non-crystalline (La2O3)0.555(Al2O3)0.264(BaO)0.182 / r2SCAN+rVV10 (remark: a learned potential made the glass) / 300 K min. thermal conductivity (Cahill-Pohl): 0.74 W/m·K / high-T Cahill-Watson-Pohl minimum thermal conductivity: 0.81 W/m·K / longitudinal sound velocity v_l: 4.59 km s⁻¹ / shear wave speed: 2.33 km s⁻¹
non-crystalline Ge28Si6Sb7Te59 / r2SCAN+rVV10 (remark: a learned potential made the glass; this method failed its lab check; its conductivities tend to be low) / κ at 300 K in the Allen-Feldman model: 0.142 W/m·K / α(300 K): 0.117 mm²/s